Relaxed structures from a DFT study of the reaction O-SbCl2* + H2O → O-SbCl(OH)* + HCl (co-reactant's ligand exchange; following O-H* + SbCl3 → O-SbCl2* + HCl; the grafted Sb is bonded to one O of the surface) on α-cristobalite SiO2(101) with 4.9 single silanols per nm²

They can include metastable forms and reference structures, such as a clean host or a free molecule. Learned potentials proposed many of the starting structures, and made any amorphous part.

A slab (Cl2H15O64SbSi32), relaxed in r2SCAN+rVV10 with the first 40 atoms held:
114
Lattice="12.8567 0 0 -2.0524 12.6918 0 0 0 25" pbc="T T F"
H 7.08 2.814 6
H 3.353 5.987 6
H -0.375 9.16 6
H 8.755 12.333 6
H 1.73 0.184 6.474
H 10.859 3.357 6.474
H 7.132 6.53 6.474
H 3.405 9.703 6.474
O 5.86 1.102 7.332
O 2.133 4.275 7.332
O 11.262 7.448 7.332
O 7.535 10.621 7.332
Si 6.589 2.542 7.355
Si 2.862 5.715 7.355
Si -0.866 8.888 7.355
Si 8.264 12.061 7.355
Si 2.254 0.294 7.843
O 9.266 0.518 7.774
Si 11.383 3.467 7.843
O 5.539 3.691 7.774
Si 7.656 6.64 7.843
O 1.812 6.864 7.774
Si 3.929 9.813 7.843
O 10.942 10.037 7.774
O 0 2.816 7.898
O 9.129 5.989 7.898
O 5.402 9.162 7.898
O 1.675 12.335 7.898
Si 5.232 0.017 8.345
O 2.383 1.84 8.29
Si 1.505 3.19 8.345
O 11.512 5.013 8.29
Si 10.634 6.363 8.345
O 7.785 8.186 8.29
Si 6.907 9.536 8.345
O 4.058 11.358 8.29
O 7.806 2.577 8.414
O 4.078 5.75 8.414
O 0.351 8.923 8.414
O 9.48 12.096 8.414
Si 10.775 11.236 8.848
Si 9.105 1.718 8.852
O 10.408 2.673 8.865
Si 5.38 4.894 8.852
O 6.682 5.848 8.863
Si 1.651 8.067 8.856
O 2.954 9.021 8.862
O -0.777 12.191 8.866
O 5.26 0.661 9.826
O 1.509 3.794 9.843
O 10.661 7.006 9.823
O 6.937 10.189 9.817
O 8.913 1.135 10.347
O 10.534 10.642 10.328
O 5.203 4.331 10.356
O 1.472 7.509 10.362
O 9.272 5.298 11.241
O 5.511 8.492 11.211
O 1.743 11.691 11.211
Si 4.591 0.407 11.27
Si 0.873 3.583 11.308
Si 10.008 6.74 11.269
Si 6.278 9.916 11.257
O 0.064 2.18 11.355
O 3.594 1.627 11.628
O -0.119 4.811 11.643
O 8.958 7.916 11.615
O 5.24 11.101 11.609
Si 11.064 10.81 11.845
Si 9.403 1.314 11.88
Si 5.708 4.538 11.883
Si 1.961 7.731 11.894
O -0.317 10.18 11.976
O 10.869 0.673 12.102
O 7.18 3.924 12.108
O 3.432 7.113 12.126
O -1.665 12.371 12.244
O 9.539 2.873 12.273
O 5.809 6.099 12.279
O 2.076 9.295 12.279
Si 1.19 10.646 12.329
O 5.749 0.391 12.405
Si 12.411 1.052 12.397
O 2.055 3.601 12.413
Si 8.73 4.267 12.375
O 11.171 6.792 12.392
Si 4.98 7.48 12.369
O 7.444 9.942 12.377
Si 8.746 9.059 12.748
O 8.343 0.538 12.827
Si 3.396 2.766 12.765
O 4.673 3.745 12.835
Si -0.356 5.955 12.767
O 0.917 6.943 12.848
O 10.041 10.025 12.824
Si 5.026 12.226 12.752
O 8.944 4.943 13.841
O 5.197 8.203 13.814
O 1.259 11.37 13.756
O -0.17 1.671 13.884
O 3.224 2.08 14.233
H 9.843 4.901 14.195
O -0.721 5.28 14.204
H 6.092 8.156 14.178
O 8.371 8.374 14.175
O 4.738 11.517 14.192
H 4.888 10.565 14.266
H 8.806 7.549 14.411
H 2.32 1.901 14.521
H -0.099 1.04 14.609
H -0.142 4.596 14.55
Sb 2.023 12.158 15.349
Cl -0.186 12.622 16.208
Cl 2.301 10.081 16.434

A slab (Cl2H17O65SbSi32), relaxed in r2SCAN+rVV10 with the first 40 atoms held:
117
Lattice="12.8567 0 0 -2.0524 12.6918 0 0 0 25" pbc="T T F"
H 7.08 2.814 6
H 3.353 5.987 6
H -0.375 9.16 6
H 8.755 12.333 6
H 1.73 0.184 6.474
H 10.859 3.357 6.474
H 7.132 6.53 6.474
H 3.405 9.703 6.474
O 5.86 1.102 7.332
O 2.133 4.275 7.332
O 11.262 7.448 7.332
O 7.535 10.621 7.332
Si 6.589 2.542 7.355
Si 2.862 5.715 7.355
Si -0.866 8.888 7.355
Si 8.264 12.061 7.355
Si 2.254 0.294 7.843
O 9.266 0.518 7.774
Si 11.383 3.467 7.843
O 5.539 3.691 7.774
Si 7.656 6.64 7.843
O 1.812 6.864 7.774
Si 3.929 9.813 7.843
O 10.942 10.037 7.774
O 0 2.816 7.898
O 9.129 5.989 7.898
O 5.402 9.162 7.898
O 1.675 12.335 7.898
Si 5.232 0.017 8.345
O 2.383 1.84 8.29
Si 1.505 3.19 8.345
O 11.512 5.013 8.29
Si 10.634 6.363 8.345
O 7.785 8.186 8.29
Si 6.907 9.536 8.345
O 4.058 11.358 8.29
O 7.806 2.577 8.414
O 4.078 5.75 8.414
O 0.351 8.923 8.414
O 9.48 12.096 8.414
Si 9.104 1.718 8.846
Si 10.775 11.239 8.843
O 10.408 2.672 8.865
Si 5.38 4.893 8.851
O 6.68 5.85 8.863
Si 1.651 8.065 8.857
O 2.953 9.021 8.864
O -0.775 12.19 8.866
O 5.252 0.643 9.835
O 1.538 3.803 9.839
O 10.652 7.004 9.827
O 6.936 10.18 9.823
O 8.901 1.115 10.329
O 10.526 10.658 10.324
O 5.211 4.318 10.35
O 1.472 7.495 10.36
O 5.518 8.472 11.213
Si 4.626 0.384 11.299
O 0.115 2.143 11.297
Si 0.909 3.554 11.302
O 9.293 5.298 11.268
Si 10.03 6.737 11.29
Si 6.29 9.893 11.267
O 1.807 11.651 11.273
O 5.255 11.076 11.644
O 3.608 1.582 11.668
O -0.108 4.755 11.651
O 8.991 7.912 11.668
Si 9.446 1.297 11.84
Si 11.09 10.816 11.828
Si 5.74 4.512 11.871
Si 1.973 7.674 11.893
O -0.3 10.16 11.906
O 10.909 0.637 12.008
O 7.209 3.884 12.078
O 3.453 7.068 12.099
O 9.592 2.855 12.221
Si 12.436 1.04 12.349
O 5.845 6.073 12.268
O 2.073 9.231 12.316
Si 1.196 10.588 12.336
O -1.611 12.37 12.253
O 5.815 0.412 12.401
O 2.079 3.556 12.422
Si 8.756 4.232 12.373
O 11.216 6.777 12.389
Si 4.997 7.442 12.357
O 7.447 9.904 12.392
O 8.413 0.526 12.818
Si 3.431 2.743 12.787
O 4.703 3.729 12.829
Si -0.339 5.902 12.775
Si 8.782 9.079 12.776
O 10.06 10.06 12.812
Si 5.08 12.239 12.753
O 0.956 6.863 12.851
O -0.226 1.71 13.825
O 5.199 8.15 13.816
O 1.278 11.304 13.778
O 8.939 4.837 13.865
H 9.846 4.899 14.194
O -0.715 5.213 14.202
H 6.08 8.059 14.203
O 8.449 8.474 14.245
O 4.82 11.578 14.227
O 3.32 2.106 14.284
H 5.007 10.637 14.318
H -0.259 4.399 14.436
H 2.486 1.687 14.531
H -0.176 1.1 14.569
H 9.154 8.038 14.732
H 4.394 0.85 15.152
H 3.467 12.458 15.202
Cl -0.611 9.243 15.258
O 4.734 0.098 15.677
Sb 1.108 10.91 15.672
Cl -0.481 12.662 16.079

A slab (Cl2H17O65SbSi32), relaxed in r2SCAN+rVV10 with the first 40 atoms held:
117
Lattice="12.8567 0 0 -2.0524 12.6918 0 0 0 25" pbc="T T F"
H 7.08 2.814 6
H 3.353 5.987 6
H -0.375 9.16 6
H 8.755 12.333 6
H 1.73 0.184 6.474
H 10.859 3.357 6.474
H 7.132 6.53 6.474
H 3.405 9.703 6.474
O 5.86 1.102 7.332
O 2.133 4.275 7.332
O 11.262 7.448 7.332
O 7.535 10.621 7.332
Si 6.589 2.542 7.355
Si 2.862 5.715 7.355
Si -0.866 8.888 7.355
Si 8.264 12.061 7.355
Si 2.254 0.294 7.843
O 9.266 0.518 7.774
Si 11.383 3.467 7.843
O 5.539 3.691 7.774
Si 7.656 6.64 7.843
O 1.812 6.864 7.774
Si 3.929 9.813 7.843
O 10.942 10.037 7.774
O 0 2.816 7.898
O 9.129 5.989 7.898
O 5.402 9.162 7.898
O 1.675 12.335 7.898
Si 5.232 0.017 8.345
O 2.383 1.84 8.29
Si 1.505 3.19 8.345
O 11.512 5.013 8.29
Si 10.634 6.363 8.345
O 7.785 8.186 8.29
Si 6.907 9.536 8.345
O 4.058 11.358 8.29
O 7.806 2.577 8.414
O 4.078 5.75 8.414
O 0.351 8.923 8.414
O 9.48 12.096 8.414
Si 9.101 1.718 8.85
Si 5.381 4.895 8.848
O 10.408 2.669 8.866
O 6.68 5.852 8.863
Si 1.65 8.065 8.855
O 2.953 9.02 8.865
Si 10.777 11.239 8.857
O -0.772 12.188 8.864
O 5.247 0.629 9.842
O 1.544 3.798 9.839
O 10.663 7.005 9.823
O 6.957 10.177 9.819
O 8.845 1.151 10.338
O 5.208 4.328 10.348
O 1.459 7.5 10.36
O 10.557 10.694 10.362
O 0.078 2.121 11.241
O 9.248 5.299 11.225
O 5.449 8.52 11.194
Si 6.262 9.92 11.242
Si 4.59 0.399 11.296
Si 0.871 3.53 11.28
Si 10.007 6.73 11.266
O 1.723 11.687 11.272
O 3.613 1.631 11.648
O -0.141 4.751 11.594
O 8.968 7.918 11.611
O 5.25 11.136 11.555
Si 9.376 1.32 11.857
Si 5.697 4.558 11.874
Si 1.92 7.682 11.901
Si 11.026 10.87 11.904
O 10.84 0.669 11.978
O 7.16 3.939 12.133
O 3.407 7.103 12.142
O -0.356 10.239 12.09
O 5.808 6.128 12.244
O 9.515 2.876 12.269
O 2.007 9.245 12.322
O 5.749 0.379 12.431
Si 12.347 1.109 12.376
O 2.016 3.544 12.427
Si 8.717 4.274 12.373
O 11.171 6.748 12.388
Si 4.955 7.49 12.35
O 7.399 9.907 12.391
Si 1.177 10.635 12.377
O -1.718 12.415 12.359
Si 8.724 9.045 12.75
Si 5.035 12.222 12.736
O 8.345 0.537 12.833
Si 3.389 2.773 12.779
O 4.634 3.802 12.82
Si -0.379 5.86 12.75
O 0.891 6.864 12.844
O 9.988 10.047 12.839
O 12.417 1.877 13.79
O 8.952 4.971 13.827
O 5.195 8.205 13.803
O 1.401 11.318 13.831
O 4.776 11.403 14.133
H -0.444 4.194 14.244
H 9.854 4.918 14.174
O -0.728 5.114 14.152
H 6.095 8.122 14.151
O 8.359 8.322 14.164
H 5.173 10.522 14.164
O 3.199 2.125 14.257
H 8.728 7.446 14.321
H 0.042 1.445 14.551
H 3.955 1.674 14.657
H 1.889 1.297 15.279
Sb 2.279 10.709 15.455
O 1.073 0.955 15.685
H 1.237 0.02 15.855
Cl 4.737 0.197 16.281
Cl 0.195 10.467 16.577

A slab (Cl2H17O65SbSi32), relaxed in r2SCAN+rVV10 with the first 40 atoms held:
117
Lattice="12.8567 0 0 -2.0524 12.6918 0 0 0 25" pbc="T T F"
H 7.08 2.814 6
H 3.353 5.987 6
H -0.375 9.16 6
H 8.755 12.333 6
H 1.73 0.184 6.474
H 10.859 3.357 6.474
H 7.132 6.53 6.474
H 3.405 9.703 6.474
O 5.86 1.102 7.332
O 2.133 4.275 7.332
O 11.262 7.448 7.332
O 7.535 10.621 7.332
Si 6.589 2.542 7.355
Si 2.862 5.715 7.355
Si -0.866 8.888 7.355
Si 8.264 12.061 7.355
Si 2.254 0.294 7.843
O 9.266 0.518 7.774
Si 11.383 3.467 7.843
O 5.539 3.691 7.774
Si 7.656 6.64 7.843
O 1.812 6.864 7.774
Si 3.929 9.813 7.843
O 10.942 10.037 7.774
O 0 2.816 7.898
O 9.129 5.989 7.898
O 5.402 9.162 7.898
O 1.675 12.335 7.898
Si 5.232 0.017 8.345
O 2.383 1.84 8.29
Si 1.505 3.19 8.345
O 11.512 5.013 8.29
Si 10.634 6.363 8.345
O 7.785 8.186 8.29
Si 6.907 9.536 8.345
O 4.058 11.358 8.29
O 7.806 2.577 8.414
O 4.078 5.75 8.414
O 0.351 8.923 8.414
O 9.48 12.096 8.414
Si 9.103 1.719 8.849
Si 5.381 4.894 8.848
O 10.408 2.671 8.865
O 6.679 5.853 8.861
Si 1.651 8.065 8.852
O 2.952 9.022 8.865
Si 10.776 11.239 8.85
O -0.773 12.188 8.866
O 5.218 0.63 9.846
O 1.543 3.805 9.835
O 10.667 7.009 9.822
O 6.962 10.177 9.82
O 8.873 1.147 10.34
O 5.216 4.315 10.342
O 10.547 10.668 10.344
O 1.465 7.493 10.354
O 9.268 5.298 11.226
O 5.458 8.53 11.205
Si 6.274 9.926 11.248
Si 4.592 0.417 11.321
O 0.106 2.135 11.268
Si 0.901 3.547 11.291
Si 10.019 6.731 11.268
O 1.729 11.699 11.323
O -0.127 4.757 11.609
O 8.977 7.914 11.62
O 5.273 11.147 11.566
O 3.608 1.631 11.712
Si 9.412 1.324 11.856
Si 5.716 4.55 11.865
Si 1.95 7.67 11.888
Si 11.044 10.835 11.873
O 10.878 0.672 11.99
O -0.342 10.189 12.039
O 7.182 3.924 12.11
O 3.432 7.082 12.121
O 5.851 6.126 12.207
O 9.552 2.88 12.263
Si 4.979 7.473 12.343
O 2.047 9.236 12.302
O -1.665 12.386 12.306
O 5.782 0.395 12.418
Si 12.397 1.079 12.363
O 2.049 3.578 12.423
Si 8.733 4.268 12.367
O 11.187 6.759 12.387
O 7.417 9.91 12.395
Si 1.179 10.601 12.372
Si 5.061 12.246 12.737
O 8.386 0.543 12.835
Si 3.413 2.794 12.843
O 4.653 3.83 12.824
Si -0.36 5.879 12.752
O 0.916 6.874 12.843
Si 8.738 9.045 12.754
O 10.009 10.043 12.834
O 12.529 1.757 13.827
O 8.958 4.959 13.826
O 5.204 8.156 13.811
O 1.327 11.203 13.88
O 4.8 11.452 14.148
H 9.858 4.902 14.177
O -0.717 5.161 14.168
H 6.1 8.069 14.166
O 8.381 8.338 14.177
O 3.346 2.243 14.342
H -0.318 4.3 14.339
H 5.312 10.64 14.252
H 8.769 7.473 14.351
H 0.201 1.244 14.467
H 2.697 1.582 14.64
H -0.095 12.271 14.669
O 1.542 0.297 15.179
Sb 2.359 10.421 15.377
H 1.705 0.063 16.1
Cl 0.349 9.781 16.473
Cl 2.55 12.458 16.512

A slab (Cl2H17O65SbSi32), relaxed in r2SCAN+rVV10 with the first 40 atoms held:
117
Lattice="12.8567 0 0 -2.0524 12.6918 0 0 0 25" pbc="T T F"
H 7.08 2.814 6
H 3.353 5.987 6
H -0.375 9.16 6
H 8.755 12.333 6
H 1.73 0.184 6.474
H 10.859 3.357 6.474
H 7.132 6.53 6.474
H 3.405 9.703 6.474
O 5.86 1.102 7.332
O 2.133 4.275 7.332
O 11.262 7.448 7.332
O 7.535 10.621 7.332
Si 6.589 2.542 7.355
Si 2.862 5.715 7.355
Si -0.866 8.888 7.355
Si 8.264 12.061 7.355
Si 2.254 0.294 7.843
O 9.266 0.518 7.774
Si 11.383 3.467 7.843
O 5.539 3.691 7.774
Si 7.656 6.64 7.843
O 1.812 6.864 7.774
Si 3.929 9.813 7.843
O 10.942 10.037 7.774
O 0 2.816 7.898
O 9.129 5.989 7.898
O 5.402 9.162 7.898
O 1.675 12.335 7.898
Si 5.232 0.017 8.345
O 2.383 1.84 8.29
Si 1.505 3.19 8.345
O 11.512 5.013 8.29
Si 10.634 6.363 8.345
O 7.785 8.186 8.29
Si 6.907 9.536 8.345
O 4.058 11.358 8.29
O 7.806 2.577 8.414
O 4.078 5.75 8.414
O 0.351 8.923 8.414
O 9.48 12.096 8.414
Si 10.774 11.234 8.843
Si 9.104 1.718 8.852
O 10.41 2.67 8.866
Si 5.382 4.894 8.852
O 6.682 5.851 8.863
Si 1.652 8.068 8.857
O 2.954 9.023 8.861
O -0.779 12.191 8.868
O 5.257 0.668 9.825
O 10.674 7.012 9.82
O 6.942 10.197 9.814
O 1.488 3.775 9.85
O 8.903 1.136 10.346
O 10.526 10.615 10.311
O 5.22 4.329 10.355
O 1.484 7.515 10.366
O 9.32 5.286 11.24
O 5.53 8.497 11.208
O 1.759 11.701 11.22
Si 4.61 0.415 11.279
Si 0.897 3.606 11.34
Si 10.037 6.738 11.271
Si 6.299 9.919 11.26
O 0.092 2.205 11.477
O 8.97 7.9 11.618
O 5.261 11.099 11.629
O 3.62 1.627 11.672
O -0.091 4.835 11.671
Si 11.084 10.777 11.816
Si 9.418 1.307 11.871
Si 5.743 4.546 11.875
Si 1.985 7.742 11.894
O -0.296 10.149 11.925
O 10.884 0.654 12.051
O 7.217 3.933 12.1
O 3.455 7.117 12.118
O -1.633 12.344 12.189
O 9.569 2.862 12.276
O 5.842 6.108 12.264
O 2.109 9.309 12.274
Si 1.196 10.641 12.315
O 5.777 0.398 12.402
Si 12.419 0.997 12.406
O 2.117 3.659 12.397
Si 8.769 4.262 12.374
O 11.195 6.808 12.394
Si 5.002 7.482 12.363
O 7.473 9.94 12.371
Si 8.768 9.048 12.746
O 8.372 0.534 12.834
Si 3.428 2.792 12.781
O 4.717 3.76 12.839
Si -0.33 5.981 12.801
O 10.071 10.008 12.817
Si 5.048 12.229 12.765
O 0.942 6.974 12.86
O 8.988 4.936 13.84
O 5.219 8.197 13.813
O 1.2 11.353 13.752
O 12.613 1.407 13.985
O 3.194 2.101 14.233
H 9.895 4.921 14.178
O -0.684 5.333 14.24
H 6.117 8.155 14.171
O 8.394 8.372 14.178
O 4.742 11.543 14.211
H 4.891 10.594 14.306
H 8.821 7.541 14.407
H 0.181 0.714 14.515
H -0.022 4.777 14.694
H 2.517 2.542 14.784
H 0.429 2.713 14.89
Sb 1.928 12.212 15.322
O 0.972 3.392 15.351
Cl -0.294 12.578 16.21
H 0.828 3.24 16.291
Cl 2.286 10.17 16.46

A slab (ClH16O65SbSi32), relaxed in r2SCAN+rVV10 with the first 40 atoms held:
115
Lattice="12.8567 0 0 -2.0524 12.6918 0 0 0 25" pbc="T T F"
H 7.08 2.814 6
H 3.353 5.987 6
H -0.375 9.16 6
H 8.755 12.333 6
H 1.73 0.184 6.474
H 10.859 3.357 6.474
H 7.132 6.53 6.474
H 3.405 9.703 6.474
O 5.86 1.102 7.332
O 2.133 4.275 7.332
O 11.262 7.448 7.332
O 7.535 10.621 7.332
Si 6.589 2.542 7.355
Si 2.862 5.715 7.355
Si -0.866 8.888 7.355
Si 8.264 12.061 7.355
Si 2.254 0.294 7.843
O 9.266 0.518 7.774
Si 11.383 3.467 7.843
O 5.539 3.691 7.774
Si 7.656 6.64 7.843
O 1.812 6.864 7.774
Si 3.929 9.813 7.843
O 10.942 10.037 7.774
O 0 2.816 7.898
O 9.129 5.989 7.898
O 5.402 9.162 7.898
O 1.675 12.335 7.898
Si 5.232 0.017 8.345
O 2.383 1.84 8.29
Si 1.505 3.19 8.345
O 11.512 5.013 8.29
Si 10.634 6.363 8.345
O 7.785 8.186 8.29
Si 6.907 9.536 8.345
O 4.058 11.358 8.29
O 7.806 2.577 8.414
O 4.078 5.75 8.414
O 0.351 8.923 8.414
O 9.48 12.096 8.414
Si 10.775 11.237 8.849
Si 9.108 1.72 8.852
O 10.408 2.677 8.864
Si 5.378 4.892 8.854
O 6.68 5.848 8.863
Si 1.65 8.065 8.855
O 2.953 9.021 8.864
O -0.774 12.187 8.866
O 5.237 0.646 9.836
O 1.527 3.83 9.822
O 10.664 7.006 9.822
O 6.938 10.175 9.824
O 10.525 10.656 10.334
O 8.936 1.147 10.353
O 5.195 4.323 10.356
O 1.465 7.5 10.358
O 9.228 5.317 11.221
O 5.489 8.496 11.23
Si 4.587 0.404 11.294
O 0.123 2.132 11.251
Si 0.878 3.566 11.271
Si 10 6.74 11.262
Si 6.277 9.91 11.264
O 1.76 11.672 11.266
O -0.162 4.758 11.607
O 8.966 7.932 11.604
O 5.256 11.112 11.61
O 3.587 1.61 11.672
Si 9.431 1.35 11.883
Si 5.679 4.524 11.89
Si 1.937 7.689 11.897
Si 11.055 10.827 11.853
O -0.333 10.175 11.976
O 10.901 0.742 12.13
O 7.156 3.916 12.122
O 3.417 7.093 12.134
O 9.532 2.912 12.276
O 5.796 6.089 12.275
O 2.039 9.247 12.316
Si 1.174 10.615 12.35
O -1.651 12.382 12.255
O 5.776 0.412 12.401
Si 12.458 1.087 12.385
O 2.044 3.617 12.384
Si 8.701 4.292 12.368
O 11.159 6.759 12.39
Si 4.963 7.466 12.374
O 7.433 9.931 12.396
Si -0.381 5.888 12.748
Si 5.054 12.257 12.731
O 8.376 0.557 12.823
Si 3.353 2.759 12.803
O 4.644 3.739 12.847
O 0.895 6.879 12.834
Si 8.749 9.056 12.751
O 10.029 10.041 12.831
O 8.921 4.993 13.825
O 5.189 8.169 13.831
O 1.252 11.314 13.795
O -0.167 1.752 13.851
H 0.725 1.677 14.218
O 2.978 2.139 14.241
H 9.821 4.94 14.175
O -0.736 5.181 14.172
H 6.088 8.1 14.181
O 8.395 8.336 14.168
O 4.771 11.558 14.19
H 8.751 7.452 14.315
H 5.165 10.687 14.323
H -0.317 4.336 14.367
H 3.6 1.553 14.721
H 5.582 0.488 15.285
O 4.654 0.426 15.545
Sb 2.059 11.225 15.559
Cl 0.049 11.788 16.63

A slab (ClH16O65SbSi32), relaxed in r2SCAN+rVV10 with the first 40 atoms held:
115
Lattice="12.8567 0 0 -2.0524 12.6918 0 0 0 25" pbc="T T F"
H 7.08 2.814 6
H 3.353 5.987 6
H -0.375 9.16 6
H 8.755 12.333 6
H 1.73 0.184 6.474
H 10.859 3.357 6.474
H 7.132 6.53 6.474
H 3.405 9.703 6.474
O 5.86 1.102 7.332
O 2.133 4.275 7.332
O 11.262 7.448 7.332
O 7.535 10.621 7.332
Si 6.589 2.542 7.355
Si 2.862 5.715 7.355
Si -0.866 8.888 7.355
Si 8.264 12.061 7.355
Si 2.254 0.294 7.843
O 9.266 0.518 7.774
Si 11.383 3.467 7.843
O 5.539 3.691 7.774
Si 7.656 6.64 7.843
O 1.812 6.864 7.774
Si 3.929 9.813 7.843
O 10.942 10.037 7.774
O 0 2.816 7.898
O 9.129 5.989 7.898
O 5.402 9.162 7.898
O 1.675 12.335 7.898
Si 5.232 0.017 8.345
O 2.383 1.84 8.29
Si 1.505 3.19 8.345
O 11.512 5.013 8.29
Si 10.634 6.363 8.345
O 7.785 8.186 8.29
Si 6.907 9.536 8.345
O 4.058 11.358 8.29
O 7.806 2.577 8.414
O 4.078 5.75 8.414
O 0.351 8.923 8.414
O 9.48 12.096 8.414
Si 9.106 1.72 8.848
Si 10.774 11.237 8.847
O 10.41 2.674 8.864
Si 5.38 4.892 8.851
O 6.68 5.849 8.863
Si 1.649 8.065 8.854
O 2.953 9.019 8.865
O -0.776 12.189 8.868
O 5.254 0.657 9.826
O 1.543 3.798 9.841
O 10.689 7.018 9.816
O 6.907 10.165 9.834
O 8.918 1.145 10.342
O 5.21 4.307 10.347
O 10.522 10.652 10.33
O 1.447 7.497 10.354
O 9.297 5.29 11.19
Si 4.64 0.386 11.291
O 0.154 2.121 11.315
Si 0.928 3.542 11.305
Si 10.04 6.726 11.256
O 5.534 8.504 11.326
Si 6.313 9.923 11.316
O 1.833 11.644 11.252
O 8.99 7.892 11.616
O 3.598 1.568 11.665
O -0.1 4.736 11.654
O 5.314 11.12 11.721
Si 11.089 10.786 11.836
Si 9.453 1.336 11.857
Si 5.741 4.511 11.865
Si 1.969 7.665 11.879
O -0.286 10.155 11.899
O 10.914 0.67 12.033
O 3.438 7.03 12.045
O 7.22 3.899 12.068
O 9.615 2.897 12.245
Si 8.764 4.267 12.334
O 5.834 6.069 12.256
O 2.079 9.22 12.312
Si 1.215 10.584 12.31
O -1.635 12.336 12.281
O 5.821 0.435 12.388
Si 12.45 1.029 12.366
O 2.099 3.564 12.424
O 11.204 6.746 12.38
Si 4.964 7.426 12.397
O 7.523 9.933 12.389
O 8.415 0.601 12.839
Si 3.443 2.732 12.781
O 4.724 3.702 12.828
Si -0.34 5.889 12.765
O 0.938 6.873 12.848
Si 8.801 9.022 12.764
O 10.109 9.978 12.836
Si 5.091 12.289 12.819
O -0.178 1.696 13.843
O 8.963 4.974 13.792
O 1.235 11.304 13.753
O 5.016 8.013 13.904
H 9.86 4.937 14.151
O -0.707 5.208 14.201
O 8.48 8.315 14.19
O 3.307 2.092 14.28
H 8.695 7.379 14.273
H 5.864 8.298 14.258
O 4.863 11.649 14.282
H -0.247 4.395 14.431
H 2.438 1.743 14.515
H 12.648 1.092 14.592
H 4.291 12.179 14.868
H 4.42 0.875 15.162
Sb 1.599 11.255 15.646
O 4.812 0.12 15.65
Cl -0.412 12.457 16.139

A slab (ClH16O65SbSi32), relaxed in r2SCAN+rVV10 with the first 40 atoms held:
115
Lattice="12.8567 0 0 -2.0524 12.6918 0 0 0 25" pbc="T T F"
H 7.08 2.814 6
H 3.353 5.987 6
H -0.375 9.16 6
H 8.755 12.333 6
H 1.73 0.184 6.474
H 10.859 3.357 6.474
H 7.132 6.53 6.474
H 3.405 9.703 6.474
O 5.86 1.102 7.332
O 2.133 4.275 7.332
O 11.262 7.448 7.332
O 7.535 10.621 7.332
Si 6.589 2.542 7.355
Si 2.862 5.715 7.355
Si -0.866 8.888 7.355
Si 8.264 12.061 7.355
Si 2.254 0.294 7.843
O 9.266 0.518 7.774
Si 11.383 3.467 7.843
O 5.539 3.691 7.774
Si 7.656 6.64 7.843
O 1.812 6.864 7.774
Si 3.929 9.813 7.843
O 10.942 10.037 7.774
O 0 2.816 7.898
O 9.129 5.989 7.898
O 5.402 9.162 7.898
O 1.675 12.335 7.898
Si 5.232 0.017 8.345
O 2.383 1.84 8.29
Si 1.505 3.19 8.345
O 11.512 5.013 8.29
Si 10.634 6.363 8.345
O 7.785 8.186 8.29
Si 6.907 9.536 8.345
O 4.058 11.358 8.29
O 7.806 2.577 8.414
O 4.078 5.75 8.414
O 0.351 8.923 8.414
O 9.48 12.096 8.414
Si 10.773 11.236 8.847
Si 9.107 1.719 8.854
O 10.409 2.675 8.864
Si 5.38 4.895 8.85
O 6.682 5.849 8.864
Si 1.65 8.066 8.857
O 2.953 9.021 8.863
O -0.776 12.188 8.867
O 5.249 0.638 9.838
O 1.519 3.803 9.837
O 10.673 7.013 9.818
O 6.935 10.188 9.818
O 10.512 10.644 10.325
O 8.926 1.151 10.356
O 5.203 4.331 10.354
O 1.469 7.505 10.362
O 9.269 5.302 11.215
O 5.482 8.517 11.214
Si 4.605 0.4 11.297
O 0.088 2.153 11.319
Si 0.872 3.568 11.291
Si 10.011 6.741 11.257
Si 6.272 9.93 11.26
O 1.741 11.693 11.284
O -0.141 4.779 11.626
O 8.957 7.915 11.596
O 5.256 11.13 11.614
O 3.613 1.629 11.65
Si 11.049 10.8 11.84
Si 9.417 1.338 11.891
Si 5.709 4.556 11.877
Si 1.944 7.714 11.9
O -0.336 10.156 11.944
O 10.885 0.709 12.118
O 7.179 3.941 12.112
O 3.421 7.107 12.134
O -1.662 12.357 12.248
O 9.544 2.901 12.287
O 5.811 6.12 12.261
O 2.046 9.274 12.303
O 5.767 0.401 12.424
Si 12.437 1.053 12.402
O 2.053 3.609 12.401
Si 8.729 4.29 12.366
O 11.169 6.782 12.386
Si 4.966 7.492 12.366
O 7.439 9.929 12.38
Si 1.156 10.622 12.359
Si 8.74 9.042 12.742
O 8.358 0.568 12.837
Si 3.399 2.788 12.757
O 4.668 3.773 12.835
Si -0.371 5.919 12.756
O 0.906 6.904 12.843
O 10.03 10.016 12.827
Si 5.05 12.242 12.778
O 8.944 5.006 13.817
O 5.187 8.2 13.819
O 1.171 11.276 13.819
O -0.123 1.665 13.881
O 3.191 2.113 14.234
H 9.845 4.967 14.168
O -0.739 5.215 14.18
H 6.09 8.172 14.164
O 8.381 8.319 14.156
O 4.818 11.527 14.215
H 8.706 7.42 14.285
H 4.909 10.568 14.25
H -0.307 4.383 14.393
H 0.368 1.08 14.49
H 2.286 2.126 14.566
Sb 1.508 12.308 15.418
O 1.678 0.277 15.548
H -0.866 12.352 16.106
Cl 0.982 10.506 16.885
